Computed values

[r2SCAN] CaLaPd5Si2 (P4/mmm): minimum palladium–silicon bond distance d_min = 2.41 angstrom, Si–Si nearest-neighbor distance = 2.41 angstrom, minimum lanthanum–palladium bond distance d_min = 2.99 angstrom, minimum calcium–palladium bond distance d_min = 3.17 angstrom